crystal & case & method & remark & result \\
\hline
SiO$_2$/GaN (polar faces) & O vacancy (charge 0; 0.7 Å into the amorphous SiO2 from the interface at the Ga face (0001) of GaN; nearest its centre are Si at 1.7 Å, Ga at 1.8 Å and O at 2.3 Å) in a stack & PBEsol on HSE06 geometries & atoms' shifts narrowly missed their lab check; one small model of the interface & initial-state N 1s binding-energy shift caused by the defect (one atom 2.9 Å from the defect's centre) -0.15 eV; initial-state Ga 2p binding-energy shift caused by the defect (one atom 3.0 Å from the defect's centre) 0.03 eV; initial-state O 1s binding-energy shift caused by the defect (one atom 3.0 Å from the defect's centre) -0.18 eV; initial-state N 1s binding-energy shift caused by the defect (one atom 3.1 Å from the defect's centre) 0.20 eV; initial-state O 1s binding-energy shift caused by the defect (one atom 3.2 Å from the defect's centre) 0.07 eV; initial-state Ga 2p binding-energy shift caused by the defect (one atom 3.3 Å from the defect's centre) 0.08 eV \\
Al$_2$O$_3$ on (0001)-oriented Al$_{0.25}$Ga$_{0.75}$N & N vacancy with added F (charge +2; 1.4 Å into the Al0.25Ga0.75N from the interface at the Ga face (0001) of Al0.25Ga0.75N; nearest its centre are F at 0.0 Å, Al at 1.9 Å and Ga at 2.3 Å) in a stack & PBEsol on HSE06 geometries & atoms' shifts narrowly missed their lab check; one small model of the interface; the glass has partly ordered & initial-state N 1s binding-energy shift caused by the defect (mean over 2 atoms 3.0 Å from the defect's centre) 0.77 eV; initial-state N 1s binding-energy shift caused by the defect (one atom 3.1 Å from the defect's centre) 1.03 eV; initial-state N 1s binding-energy shift caused by the defect (mean over 2 atoms 3.2 Å from the defect's centre) 1.01 eV; initial-state N 1s binding-energy shift caused by the defect (one atom 3.3 Å from the defect's centre, the lower in value of 2 sorts there) 0.98 eV; initial-state N 1s binding-energy shift caused by the defect (one atom 3.3 Å from the defect's centre, the higher in value of 2 sorts there) 1.05 eV; initial-state O 1s binding-energy shift caused by the defect (one atom 3.3 Å from the defect's centre) 0.94 eV \\
Si3N4 on the polar faces of GaN & N dangling bond (backed by two Si and one Ga) (charge 0; spin moment 1 μB; 1.3 Å into the amorphous Si3N4 from the interface at the Ga face (0001) of GaN; nearest its centre are N at 0.0 Å, Si at 1.7 Å and Si at 1.8 Å) in a stack & PBEsol on HSE06 geometries & atoms' shifts narrowly missed their lab check; one small model of the interface; the carrier is trapped on other atoms nearby & initial-state N 1s binding-energy shift caused by the defect (one atom 3.2 Å from the defect's centre) -0.04 eV; initial-state Ga 2p binding-energy shift caused by the defect (one atom 3.2 Å from the defect's centre) -0.14 eV; initial-state Si 2p binding-energy shift caused by the defect (one atom 3.6 Å from the defect's centre) -0.32 eV; initial-state N 1s binding-energy shift caused by the defect (one atom 3.6 Å from the defect's centre) -0.16 eV \\
(001)Si/Si$_2$N$_2$O structure & N vacancy (charge -1; 3.2 Å into the amorphous Si2N2O from the interface; nearest its centre are Si at 1.0 Å, Si at 1.6 Å and Si at 2.0 Å) in a stack & PBEsol on HSE06 geometries & atoms' shifts narrowly missed their lab check; one small model of the interface & initial-state N 1s binding-energy shift caused by the defect (one atom 3.3 Å from the defect's centre, the lower in value of 2 sorts there) -0.34 eV; initial-state N 1s binding-energy shift caused by the defect (one atom 3.3 Å from the defect's centre, the higher in value of 2 sorts there) -0.28 eV; initial-state Si 2p binding-energy shift caused by the defect (one atom 3.4 Å from the defect's centre) -0.26 eV; initial-state N 1s binding-energy shift caused by the defect (one atom 3.5 Å from the defect's centre) -1.92 eV \\